Simulation summary

## hydroxylated m-ZrO2(-111) slab with 4.5 bridge-bonded OH per nm² of surface, surface O atom (bonded to 3 Zr, and to Al of the adsorbate; 0.9 Å below the adsorbate-free surface's top heavy atom) beside intact adsorbed AlMe2Cl, areal coverage of 0.75 per square nanometer
r2SCAN+rVV10 results
remark: partly dissociated, with a bond stretched by over 18%; a bond of the surface opens
shortest bond length O-Zr: 2.24 Å
longest bond length O-Zr: 2.33 Å
bond length O-Al (to the adsorbate): 1.86 Å